Simulation summary

Crystal	Space group	Method	Remark	Result
orthorhombic In₅PAs₄	#44	r²SCAN	doubtful: the gap is so narrow that the bands may be inverted	hole mass (harmonic mean over directions) 0.061 m_e
RbHgBiBr3Cl3	P1	LDA	doubtful	hole mass (harmonic mean over directions) 5.575 m_e
monoclinic Ba₂O₈IBr₃	#5	GGA-PBEsol	-	hole mass (harmonic mean over directions) 1.546 m_e; highest zone-centre vibration of the computed cell 735.9 cm⁻¹
rhombohedral KSnBr₃ (potassium tin tribromide)	#161	vdW-DF-cx	-	hole mass (harmonic mean over directions) 0.326 m_e; shear modulus (Hill average) 3.70 GPa; Young's modulus (Hill average) 10.43 GPa; elastic constant C11 31.78 GPa; elastic constant C12 22.02 GPa; elastic constant C13 17.42 GPa